First-principles data

We ran HSEsol on CaMg3Te4 [Pmn21] and found that its net magnetic moment is 0.00 μB/atom.